[PBE] IrCuAl2 in P4/mmm: density of states within about 0.2 eV of the Fermi energy = 0.283 states/eV per atom, avg. Fermi velocity vF = 6.654 10⁵ m/s